A sheet of GaSe (+1% biaxial strain in its plane) was studied in DFT-PBEsol, where its mean NN distance equals 2.461 angstrom, its thickness excluding van der Waals radii equals 4.775 angstrom, its shortest Ga nearest-neighbour distance equals 2.443 angstrom and its maximum first-shell Ga–neighbour separation r$_{max}$ equals 2.479 angstrom.

A 2D sheet of ordered MoSeTe$_{0.5}$S$_{0.5}$ (in-plane strain: +3%, biaxial) was studied in DFT-PBE, where its mean NN distance equals 2.565 angstrom, its thickness excluding van der Waals radii equals 3.746 angstrom, its shortest Te nearest-neighbour distance equals 2.812 angstrom and its maximum first-shell Te–neighbour separation r$_{max}$ equals 2.839 angstrom.

tetragonal O$_{2}$Zr (P4$_{2}$/mnm, tetragonal) (cell parameters taken from TiO$_{2}$) was studied in DFT-PBEsol, where its mean NN distance equals 1.945 angstrom and its average distance from the Zr site to its 6 nearest neighbors equals 1.959 angstrom.

Within DFT-PBE, orthorhombic MgO$_{3}$Zn$_{2}$ (Imm2, orthorhombic) (+5.4% [001]/[100] shear strain) is found to have a mean NN distance of 1.988 angstrom, a shortest O nearest-neighbour distance of 1.971 angstrom and a maximum first-shell O–neighbour separation r$_{max}$ of 2.019 angstrom.

Within DFT (LDA), HfNbN2 (P3m1) (on the lattice of TiNbN2) is found to have a mean NN distance of 1.951 angstrom and an average distance from the Hf site to its 4 nearest neighbors of 1.996 angstrom.

Within DFT-PBEsol, a sheet of SiGeS2Se2 is found to have a mean NN distance of 2.379 angstrom, a thickness excluding van der Waals radii of 2.853 angstrom, a length of lattice vector a of 3.389 angstrom, a b-axis length of 5.980 angstrom and an average distance from the Si site to its 6 nearest neighbors of 2.388 angstrom.

Within DFT-PBEsol, rhombohedral LiMgMn$_{3}$O$_{8}$Zn (R3m, rhombohedral) (biaxially strained by -2.25% in the (0001) plane, cell otherwise fixed) is found to have a mean NN distance of 1.892 angstrom, a shortest Mg nearest-neighbour distance of 2.005 angstrom and a maximum first-shell Mg–neighbour separation r$_{max}$ of 2.014 angstrom.

monoclinic AlBr$_{2}$P$_{2}$Sb (P2/m, monoclinic) (cell parameters taken from AlSbP$_{2}$Cl$_{2}$) was studied in DFT-PBEsol, where its mean NN distance equals 2.402 angstrom and its average distance from the Br site to its 4 nearest neighbors equals 2.754 angstrom.

Within DFT-r2SCAN, tetragonal Ge$_{2}$Si (I$\bar{4}$m2, tetragonal) (biaxially strained by +2% in the (110) plane, cell otherwise fixed) is found to have a mean NN distance of 2.444 angstrom, a shortest Ge nearest-neighbour distance of 2.436 angstrom and a maximum first-shell Ge–neighbour separation r$_{max}$ of 2.475 angstrom.

Within DFT-PBEsol, a 2D sheet of CrNb$_{2}$S$_{6}$ is found to have a mean NN distance of 2.371 angstrom, a thickness excluding van der Waals radii of 3.639 angstrom, a length of lattice vector a of 3.204 angstrom, a b-axis length of 17.89 angstrom and an average distance from the Cr site to its 4 nearest neighbors of 2.292 angstrom.

Within DFT-PBE, NbTi3O8 (P2/m) (+3% shear strain between [010] and [001]) is found to have a mean NN distance of 1.972 angstrom, a shortest O nearest-neighbour distance of 1.937 angstrom and a maximum first-shell O–neighbour separation r$_{max}$ of 2.047 angstrom.

A 2D sheet of PtS$_{4}$Zr (ε$_{xx}$ = +1.6%, other strain components zero, x ∥ shortest lattice vector) was studied in DFT-PBE, where its mean NN distance equals 2.464 angstrom, its thickness excluding van der Waals radii equals 2.954 angstrom, its shortest Zr nearest-neighbour distance equals 2.578 angstrom and its maximum first-shell Zr–neighbour separation r$_{max}$ equals 2.579 angstrom.

monoclinic ordered GaSe$_{0.875}$S$_{0.125}$ (Cm, monoclinic) (+1.5% [100]/[010] shear strain) was studied in PBE+D3(BJ), where its mean NN distance equals 2.443 angstrom, its shortest Ga nearest-neighbour distance equals 2.377 angstrom and its maximum first-shell Ga–neighbour separation r$_{max}$ equals 2.493 angstrom.

A 2D sheet of Al$_{2}$BeS$_{4}$ was studied in DFT-PBEsol, where its mean NN distance equals 2.238 angstrom, its thickness excluding van der Waals radii equals 8.777 angstrom, its length of lattice vector a equals 3.537 angstrom and its average distance from the Be site to its 6 nearest neighbors equals 2.345 angstrom.

NaMnO2 (P-1) (+1% uniaxial strain along [001], other dimensions held) was studied in DFT-PBE, where its mean NN distance equals 2.035 angstrom, its shortest O nearest-neighbour distance equals 1.920 angstrom and its maximum first-shell O–neighbour separation r$_{max}$ equals 1.928 angstrom.

rhombohedral AsBiGaIn (R3m, rhombohedral) (cell parameters taken from InGaAsSb) was studied in DFT-PBEsol, where its mean NN distance equals 2.532 angstrom and its average distance from the Bi site to its 4 nearest neighbors equals 2.709 angstrom.

monoclinic ordered SnGe$_{0.5}$Si$_{1.5}$N$_{4}$ (Pm, monoclinic) (-3.6% strain along the [001] axis, no transverse cell relaxation) was studied in DFT-PBE, where its mean NN distance equals 1.789 angstrom, its shortest Sn nearest-neighbour distance equals 1.985 angstrom and its maximum first-shell Sn–neighbour separation r$_{max}$ equals 2.074 angstrom.

Within DFT-PBEsol, orthorhombic SiTi (Cmmm, orthorhombic) (-3.6% strain along the [001] axis, no transverse cell relaxation) is found to have a mean NN distance of 2.567 angstrom, a shortest Si nearest-neighbour distance of 2.567 angstrom and a maximum first-shell Si–neighbour separation r$_{max}$ of 2.757 angstrom.

Within DFT-PBEsol, Ba2ZrHfO6 (Fm-3m) (on the lattice of Ba2ZrTiO6) is found to have a mean NN distance of 2.205 angstrom and an average distance from the Hf site to its 6 nearest neighbors of 2.032 angstrom.

Within DFT-PBE, Sr4P2O (I4/mmm) (on the lattice of Sr4As2O) is found to have a mean NN distance of 2.762 angstrom and an average distance from the P site to its 9 nearest neighbors of 3.377 angstrom.

Within DFT-PBEsol, CaHfS3 (P3m1) (on the lattice of SrHfS3) is found to have a mean NN distance of 2.636 angstrom and an average distance from the Ca site to its 8 nearest neighbors of 3.055 angstrom.

Within DFT-PBE, orthorhombic C$_{3}$TiZr$_{2}$ (Immm, orthorhombic) (cell parameters taken from Nb$_{2}$TiC$_{3}$) is found to have a mean NN distance of 2.190 angstrom and an average distance from the Zr site to its 6 nearest neighbors of 2.235 angstrom.

tetragonal ordered Hf$_{0.25}$Ti$_{0.75}$O$_{2}$ (P$\bar{4}$m2, tetragonal) (biaxially strained by +1% in the (100) plane, cell otherwise fixed) was studied in DFT-PBEsol, where its mean NN distance equals 1.970 angstrom, its shortest Hf nearest-neighbour distance equals 2.004 angstrom and its maximum first-shell Hf–neighbour separation r$_{max}$ equals 2.173 angstrom.

Within DFT-PBEsol, CuAlCl4 (P-42c) (+4.5% shear strain between [001] and [110]) is found to have a mean NN distance of 2.180 angstrom, a shortest Cl nearest-neighbour distance of 2.155 angstrom and a maximum first-shell Cl–neighbour separation r$_{max}$ of 2.299 angstrom.